Crystal & Space group & Case & Functional & Remark & Result \\
\hline
trinickel aluminide (Ni$_{3}$Al) & Fm$\bar{3}$m & pressure: 3 GPa & PBEsol & - & density of states within about 0.2 eV of the Fermi level 0.693 states/eV per atom; mean Fermi velocity 3.161 10⁵ m/s \\
VTaSe4 & P-6m2 & -2% biaxial strain in the (0001) plane & r2SCAN & - & density of states within about 0.2 eV of the Fermi level 0.418 states/eV per atom; spin polarisation near the Fermi level 2.13 %; largest spin moment on one atom 1.105 μB \\
NbMoSe$_{2}$Te$_{2}$ & - & two-dimensional crystal, +3% in-plane biaxial strain & WC & - & density of states within about 0.2 eV of the Fermi level 0.509 states/eV per atom \\
Ru2PtNi & P3m1 & - & SCAN & - & density of states within about 0.2 eV of the Fermi level 1.206 states/eV per atom; mean Fermi velocity 3.351 10⁵ m/s \\
hafnium silicon telluride (HfSiTe) & - & two-dimensional crystal, +1% in-plane biaxial strain & PBEsol & doubtful & density of states within about 0.2 eV of the Fermi level 0.310 states/eV per atom \\
PdNi$_{3}$Si$_{4}$ & Pm & - & PBEsol & - & density of states within about 0.2 eV of the Fermi level 0.290 states/eV per atom \\
ordered PtSi$_{0.25}$Sn$_{0.75}$ & Pm & - & r2SCAN & - & density of states within about 0.2 eV of the Fermi level 0.255 states/eV per atom \\
CoSe & P63/mmc & - & PBE & - & density of states within about 0.2 eV of the Fermi level 0.910 states/eV per atom; mean Fermi velocity 3.217 10⁵ m/s \\
NbRuO$_{4}$ & Cmmm & +0.5% (010) biaxial strain & r2SCAN & doubtful: the average over energy may be far from the value at the Fermi level itself, and can even change the other way & density of states within about 0.2 eV of the Fermi level 0.586 states/eV per atom \\
columbium (Nb) & Fm$\bar{3}$m & - & PBEsol & - & density of states within about 0.2 eV of the Fermi level 1.500 states/eV per atom; mean Fermi velocity 5.111 10⁵ m/s \\
Ti$_{2}$CN & R$\bar{3}$m & +2.25% (0001) biaxial strain & AM05 & - & density of states within about 0.2 eV of the Fermi level 0.318 states/eV per atom; mean Fermi velocity 6.014 10⁵ m/s \\
HgSnN2 & R3m & - & revPBE & - & density of states within about 0.2 eV of the Fermi level 0.247 states/eV per atom; mean Fermi velocity 2.003 10⁵ m/s \\
ordered TiSe$_{0.5}$S$_{0.5}$ & Pmm2 & +3.6% biaxial strain parallel to (010), zero out-of-plane strain & PBE & doubtful & density of states within about 0.2 eV of the Fermi level 0.263 states/eV per atom \\
CdSnSSe & Pmm2 & - & r2SCAN & - & density of states within about 0.2 eV of the Fermi level 0.133 states/eV per atom \\
TaMoC$_{2}$ & P$\bar{3}$m1 & with the lattice vectors of TaNbC$_{2}$ & PBE & - & density of states within about 0.2 eV of the Fermi level 0.620 states/eV per atom; mean Fermi velocity 3.338 10⁵ m/s; Drude plasma energy (mean over directions) 4.415 eV; Drude plasma energy (in the basal plane) 4.001 eV; Drude plasma energy (along c) 5.143 eV; resistivity times mean free path, ρλ (mean over directions) 10.37 10⁻¹⁶ Ω m² \\
tetragonal lanthanum carbide & - & +1.6% strain along the [001] axis, no transverse cell relaxation & r2SCAN & - & density of states within about 0.2 eV of the Fermi level 0.339 states/eV per atom; mean Fermi velocity 7.355 10⁵ m/s; energy relative to the unstrained cell 4.464 meV/atom; uniaxial stress, positive in tension 5.056 GPa \\
tungsten diarsenide (WAs$_{2}$) & I4/mmm & - & PBE+D3(BJ) & - & density of states within about 0.2 eV of the Fermi level 0.618 states/eV per atom; mean Fermi velocity 5.689 10⁵ m/s \\
ordered CdS$_{0.5}$Se$_{0.5}$ & Amm2 & - & LDA & doubtful & density of states within about 0.2 eV of the Fermi level 0.068 states/eV per atom \\
PtNi3Al4 & P4/mmm & -1% biaxial strain in the (100) plane & PBE & - & density of states within about 0.2 eV of the Fermi level 0.391 states/eV per atom; energy relative to the unstrained cell 1.127 meV/atom; mean in-plane stress, positive in tension -1.345 GPa \\
FeCo$_{3}$ & Pm$\bar{3}$m & - & PBEsol & - & density of states within about 0.2 eV of the Fermi level 1.061 states/eV per atom; spin polarisation near the Fermi level -64.99 %; largest spin moment on one atom 2.584 μB \\
PdNiSi$_{2}$ & P2$_{1}$/m & - & LDA & - & density of states within about 0.2 eV of the Fermi level 0.326 states/eV per atom \\
Mn2Ni2N & Cmmm & at 12 GPa & WC & - & density of states within about 0.2 eV of the Fermi level 0.719 states/eV per atom; spin polarisation near the Fermi level -25.00 %; largest spin moment on one atom 2.301 μB \\
Y$_{2}$AuO$_{4}$ & I4/mmm & - & r2SCAN & doubtful & density of states within about 0.2 eV of the Fermi level 0.056 states/eV per atom \\
Ge$_{2}$Ga$_{2}$Te$_{5}$ & P$\bar{3}$m1 & - & WC & - & density of states within about 0.2 eV of the Fermi level 0.395 states/eV per atom \\